DFT results

1. BaSrCd2O2S2 [P3m1]: r²SCAN+D3(BJ) hole mass (harmonic mean over directions) 0.686 m_e
2. Sn2OBr2 [C2/m]: vdW-DF (remark: doubtful: it relaxed to a cell whose proportions differ from the given one's by over 8%) hole mass (harmonic mean over directions) 0.888 m_e